DFT results

At the harmonic transition-state theory on RPBE//rev-vdW-DF2 level, the reaction Rh(EtCp)(cod)* → Rh(cyclo[CCH2CH2CHCHCH2CH2CH])(EtCp)* + H* on Rh(100) (cod: 1,5-cyclooctadiene) (remark: an adsorbed state has a lower form, perhaps behind a barrier; the path may rise further; only an estimate, as no saddle converged; further bonds break past the saddle; the reactant is unbound in this method, so this means little) shows a 200 °C forward rate constant, log10(k/s⁻¹) of 11.7, a 300 °C forward rate constant, log10(k/s⁻¹) of 11.8 and a 400 °C forward rate constant, log10(k/s⁻¹) of 11.9.

According to harmonic transition-state theory on rev-vdW-DF2, the surface reaction (CH₃)₂NNH₂_ads → CH₃N(CH₂)NH₂_ads + H_ads on Ir(111) with 7.8 × 10¹⁴ cm⁻² of preadsorbed NH (1.03 nm² cell) (remark: this method missed its lab check on clean surfaces' barriers; the layer has a lower arrangement that the search missed; may be too fast, as any rise to the separated fragments isn't counted) has a 200 °C forward rate constant, log10(k/s⁻¹) of -1.2, a 300 °C forward rate constant, log10(k/s⁻¹) of 1.2, a 400 °C forward rate constant, log10(k/s⁻¹) of 2.9 and a base-10 logarithm of the reaction probability per incident gas molecule at 300 °C, if not blocked by the layer of -9.0.

At the harmonic transition-state theory on optB88-vdW//rev-vdW-DF2 level, the bond-breaking step CH₃CH(CH₃)OH* → CH₃CH(CH₃)O* + H* on chlorine-precovered molybdenum (110), 8.0 Cl nm⁻² (1.12 nm² cell) (remark: the same calculation in rev-vdW-DF2 missed its lab check on clean surfaces' barriers; the layer rearranges into a higher form than its reference, and a lower one may exist; may be too fast, as any rise to the separated fragments isn't counted) shows a 200 °C forward rate constant, log10(k/s⁻¹) of 6.2, a 300 °C forward rate constant, log10(k/s⁻¹) of 7.3 and a 400 °C forward rate constant, log10(k/s⁻¹) of 8.2.

According to harmonic transition-state theory on rev-vdW-DF2, the reaction CH3CH2I* → CH2CH2I* + H* on Ru(0001) precovered with 5.9 Cl per nm² (1.02 nm² cell) (remark: this method missed its lab check on clean surfaces' barriers; the barrier may be too high, as the path starts above the reactants' lowest state) has a 200 °C forward rate constant, log10(k/s⁻¹) of 1.8, a 300 °C forward rate constant, log10(k/s⁻¹) of 3.5, a 400 °C forward rate constant, log10(k/s⁻¹) of 4.8 and a common logarithm of the rate constant of the back reaction in s⁻¹ per site, at 300 °C and unit coverages of 8.5.